1. tetragonal Mo3Ru4Ti (I4/mmm): HSE formation energy from the elements -0.08 eV per atom